vdW-DF2 gives PtNiCu₂Al₆ (P3m1, no. 156) a density of states within about 0.4 eV of the Fermi level of 0.197 states/eV per atom.
mBJ predicts that Sn₃GeS₄Se₄ (P222, no. 16) has an electron effective mass of 0.64 m_e.
r2SCAN+SOC predicts that a gold dopant on a rhodium site (Au(Rh)) (site 2 of 3) in Sr₂MgRh₄As₃ (C222, no. 21) (1 in every 12 substituted) has a density of states within about 0.4 eV of the Fermi level of 0.554 states/eV per atom.
PBEsol gives MgHgGa₂Al₂S₆Se₂ (P1, no. 1) a hole mass (harmonic mean over directions) of 0.471 m_e and an energy of mixing from HgGaAlS3Se and MgGaAlS3Se in the P1 structure of -0.186 meV/atom.
r2SCAN+rVV10 predicts that a manganese dopant on an iridium site (Mn(Ir)) in D019 MoIr₃ (1 in every 18 substituted) has a density of states within about 0.4 eV of the Fermi level of 0.543 states/eV per atom.
MACE-MPA-0 (machine-learned potential) predicts that SrCo₂Ga₅ (Immm, no. 71) has a formation energy of -0.36 eV/atom.
PBEsol gives a silver dopant on a magnesium site (Ag(Mg)) in Mg₄Bi₃ (I4̄3d, no. 220) (doped with 6.25% silver) a density of states within about 0.4 eV of the Fermi level of 0.468 states/eV per atom.
PBEsol predicts that a neutral S vacancy in Hf6NS (P-31c) (32-atom cell) has a density of states within about 0.4 eV of the Fermi level of 0.599 states/eV per atom.
PBEsol gives a neutral Hg vacancy in Mg3HgS4 (Cmmm) (32-atom cell, from the pure elements) a formation energy of 1.74 eV.
r²SCAN gives Ni₄Au₃In₃ (P2/m, no. 10) a lattice constant a of 5.235 Å, a lattice constant b of 4.114 Å, a lattice constant c of 7.758 Å, a density of 11.68 g/cm³, a mean distance to the nearest neighbour of 2.592 Å and a β of the conventional cell of 95.25 °.
HSE06+D3 predicts that a two-dimensional (2D) nanosheet of Ca₂CdI₆ (C2/m, no. 12) (3 monolayers) has a cleavage energy of 0.12 J/m2.
WC gives an iridium dopant on a platinum site (Ir(Pt)) (site 3 of 3) in V₄Pt₅Pd (P4/mmm, no. 123) (doped with 20% iridium) a density of states within about 0.4 eV of the Fermi level of 0.872 states/eV per atom.